Computed values

Formula  Space group  Case  Theory  Density of states within about 0.2 eV of the Fermi level [states/eV per atom]
Ba2CaAu  R3m  (11-20) face, 6.7-Å-thick slab  r2SCAN meta-GGA  1.244
SrPdRuGe2  I-4m2  (100) face, 6.3-Å-thick slab  DFT (PBEsol)  0.645
L12 Ni3Ge  Pm-3m  (111) surface, 10.2 Å film  DFT-LDA  1.118
TaRh2Al  I4/mmm  (100) face, 8.1-Å-thick slab  DFT (PBEsol)  0.683